zinc blende Al0.67Sc0.33N doped with 8.33% Y on the cation sites, stress-free, Al28Sc16Y4N48 SQS supercell, one configuration by HSE06 on r²SCAN+rVV10 geometries (remark: not checked against measurements) -> energy relative to the wurtzite phase 135.7 meV per formula unit
the gas-phase dissociative ionization e⁻ + AgCl(CO) → AgCl⁺ + CO + 2 e⁻ by PBE0-D3(BJ)//ωB97X-D3(BJ) (remark: not checked against measurements) -> thermodynamic energy threshold E_thr at 0 K 11.07 eV